DFT results

- Si-I, complex formed by In on a lattice site and Zn on a lattice site, total magnetic moment 1 μB for q = 0 and 0 μB for q = -1: DD-r²SCAN (remark: depends on the cell's size; such values missed their lab check) vertical emission energy for radiative capture of an electron by the defect in charge state 0 0.86 eV, vertical optical ionization energy, electron to the conduction band, initial charge state -1 0.92 eV, vertical emission energy for radiative capture of a hole by the defect in charge state -1 0.23 eV, E_opt (vertical), hole photoionization to the valence band from charge 0 0.29 eV
- 4H-SiC (P63mc), Mg on Si's site next to interstitial C, on the quasi-cubic site of Si, net spin 0 μB at charge +2 and 1 μB at charge +1, in a metastable form at charge +1: HISS (remark: the same atoms are lower as another defect; such values missed their lab check) vertical emission energy for radiative capture of an electron by the defect in charge state +2 1.81 eV, vertical optical ionization energy, electron to the conduction band, initial charge state +1 3.13 eV, vertical emission energy for radiative capture of a hole by the defect in charge state +1 0.55 eV, E_opt (vertical), hole photoionization to the valence band from charge +2 1.87 eV